Within rev-vdW-DF2, surface-bound CH3N(CH3)CH2CH2NCH3 on aluminum-terminated Ni2Al3(10-11) is found to have a minimum adsorbate–surface N–Al distance of 2.06 Å, a d_max(C-N) within the adsorbate of 1.49 Å and an internal C-C bond length of the adsorbate of 1.53 Å. CH3C(CH3)N on the θ-CuAl2(101) surface terminated by Al and Cu was studied in rev-vdW-DF2, where its minimum adsorbate–surface N–Al distance equals 1.86 Å, its minimum adsorbate–surface N–Cu distance equals 2.01 Å, its internal C-C bond length of the adsorbate equals 1.50 Å and its C–N bond distance in the adsorbate equals 1.29 Å. CH3CH(CH3)NH2* on Al/Cu-terminated η2-CuAl(001), Miller indices in the b < c < a setting was studied in rev-vdW-DF2, where its minimum adsorbate–surface N–Al distance equals 2.06 Å, its internal C-C bond length of the adsorbate equals 1.52 Å and its C–N bond distance in the adsorbate equals 1.50 Å.